With DFT-r2SCAN, we obtain for a neutral vacant silicon site (Va(Si)) (next to 3 Ge and 1 Sn) in ordered Sn0.4Si0.2Ge0.4 in P1 (simulation box of 30 atoms) a DOS near EF (about ±0.4 eV) of 0.176 states/eV per atom. With DFT-PBEsol, we obtain for a rhodium substitutional on hafnium (Rh(Hf)) in rock-salt hafnium monocarbide in Fm-3m (substitution level 1/16) a DOS near EF (about ±0.4 eV) of 0.235 states/eV per atom. With LDA (VWN), we obtain for Sc4CS3 in I4/mmm a DOS near EF (about ±0.4 eV) of 0.355 states/eV per atom. Calculations on ordered Mg6AgAl0.5Ga0.5 in Cmmm with DFT-r2SCAN yield a DOS near EF (about ±0.4 eV) of 0.351 states/eV per atom.